crystal & symmetry & case & theory & remark & surface energy [J/m²] \\
\hline
Na7GdBe8GaO4(AsO4)7 & C2 & (110) surface & DFT (r2SCAN) & - & 0.75 \\
intermetallic Zr₂Fe₃Ni & R3̄m, #166 & (011̄2) slab & DFT (r2SCAN) & - & 2.41 \\
Co₄SiP₃ & Pm, #6 & (101) slab & DFT (r2SCAN) & - & 1.84 \\
BeAl₂Si₂O₈ & I4₁/acd, #142 & (211) slab & DFT (r2SCAN) & - & 1.82 \\
intermetallic Zr₅Ni₆Sn₅ & I4̄m2, #119 & (101) slab, non-spin-polarized & DFT (r2SCAN) & - & 1.89 \\
barium gold oxide (Ba₂AuO₃) & Immm, #71 & (121) slab & r²SCAN+rVV10 & - & 0.72 \\
rhombohedral sodium niobium oxide & R3c, #161 & (011̄5) slab & DFT-PBEsol & - & 0.97 \\
potassium lanthanum indium telluride (KLa₄InTe₄) & P2/m, #10 & (102̄) slab & r²SCAN+rVV10 & - & 0.56 \\
intermetallic Co₃NiPt₅ & I4mm, #107 & (107) slab & DFT (r2SCAN) & - & 1.88 \\
Cu2PtGa & P4/mmm & (212) surface & r²SCAN+rVV10 & - & 1.73 \\
calcium nickel oxide (CaNi₄O₈) & R3̄m, #166 & (011̄8) slab & r²SCAN+U & may be polar & 0.94 \\
manganese tantalum selenide (Mn₂TaSe₆) & C2/m, #12 & (201̄) slab & r²SCAN+rVV10 & - & 0.18 \\
iron aluminum chromium oxide (FeAlCrO₄) & Imma, #74 & (121) slab & DFT (r2SCAN) & may be polar & 1.54 \\
Mg4NiV3P16O48 & P-1 & (001) surface & r²SCAN+U & may be polar & 0.92 \\
intermetallic Pt₄CuAl & Cm, #8 & (001) slab & DFT (r2SCAN) & - & 1.29 \\
AgCuZnSiS₄ & Pna2₁, #33 & (100) slab & DFT (r2SCAN) & - & 0.31 \\
TiRe & Pm-3m & (310) surface & DFT-PBEsol & - & 3.20 \\
Mo3N5 & Cmcm & (012) surface & r²SCAN+rVV10 & - & 1.15 \\
intermetallic Cs₂Ba & P6₃/mmc, #194 & (202̄3) slab & r²SCAN+rVV10 & - & 0.17 \\
palladium tin telluride (PdSnTe) & R3, #146 & (101̄1) slab & DFT (r2SCAN) & - & 0.57 \\
intermetallic Nb₆PdAu & Pm3̄, #200 & (321) slab & DFT (r2SCAN) & - & 2.40 \\
Cu₂SiSe₃ & P1, #1 & (11̄1) slab & DFT (r2SCAN) & - & 0.40 \\
cesium cadmium sulfide (Cs₂Cd₃S₄) & Ibam, #72 & (112) slab & DFT (r2SCAN) & - & 0.39 \\
intermetallic NiPd₂Ag₂Al₂ & I4/mmm, #139 & (001) slab, non-spin-polarized & DFT (r2SCAN) & - & 0.99 \\